First-principles data

We ran r²SCAN on an In atom (neighbours O at 2.03, 2.03, 2.13, 2.27 and 2.35 Å; nearest metal Zn at 3.08 Å; 3.29 Å from the defect) at an O vacancy holding one H (charge 0; as H on metal; the missing O was bonded to 2 In and 1 Ga; nearest metals Ga at 2.0 Å, In at 2.3 Å, In at 2.9 Å, Ga at 3.0 Å and In at 3.5 Å) in amorphous InGaZnO4 of low density (5.24 g/cm³) (remark: a learned potential made the glass; it may ionize in a larger cell; this form is never the stable one in HSE06) and found that its s-like net spin within the atom's PAW radius is 0.012 electrons, its on-site p spin magnetisation within the PAW radius is 0.004 electrons and its d-projected spin population within the atomic PAW sphere is 0.002 electrons.
We ran LAK on r2SCAN geometries on a Ga atom (neighbours O at 1.85, 1.90 and 1.92 Å; nearest metal Zn at 2.87 Å; 1.64 Å from the defect) with the most spin in its sphere at an O vacancy (charge +1; the missing O was bonded to 1 Ga and 2 Zn; nearest metals Ga at 1.6 Å, Zn at 1.9 Å, Zn at 2.1 Å, Ga at 2.9 Å and Zn at 3.4 Å) in a-Ga-Zn-O (cation ratio Ga:Zn = 1:2) (remark: a learned potential made the glass; this form is never the stable one in HSE06) and found that its s-like net spin within the atom's PAW radius is 0.132 electrons, its on-site p spin magnetisation within the PAW radius is 0.121 electrons and its d-projected spin population within the atomic PAW sphere is 0.002 electrons.